Crystal  Space group  Theory  Result
Co(BF4)F  C2/c  r2SCAN+U  average spin moment per Co atom including induced moments 3 μB
C6H12CaMnO12  C2/c  r2SCAN+U+rVV10  average spin moment per Mn atom including induced moments 5 μB
GaV4Te4Se4  F-43m  r2SCAN  average spin moment per V atom including induced moments 1.3 μB
Bi2MnSnO6  R3  r2SCAN+U  average spin moment per Mn atom including induced moments 5 μB
MgFeSnF6  C2  r2SCAN+U  average spin moment per Fe atom including induced moments 4 μB
CsKMn2Br6  C2/c  r2SCAN+U+rVV10  average spin moment per Mn atom including induced moments 5 μB
TlMnTeO6  P312  r2SCAN  average spin moment per Mn atom including induced moments 2.32 μB
TlGdP2S6  P21  r2SCAN+rVV10  average spin moment per Gd atom including induced moments 7 μB